| crystal | system | theory | remark | length of the shortest silicon–silicon bond [angstrom] | longest Si–Si bond [angstrom] | length of the Si-Sn bond to the adsorbed species [angstrom] |
|---|---|---|---|---|---|---|
| clean Si(100)-p(2×2) with buckled dimers | surface Si atom (bonded to 3 Si, and to Sn of the adsorbate; 0.3 Å below the adsorbate-free surface's top heavy atom) beside reacted SnCl4 (split into Cl2Sn (on Si) and 2 × Cl (on Si)), coverage 0.85 per nm² | r²SCAN+rVV10 | other products may be lower | 2.35 | 2.40 | 2.70 |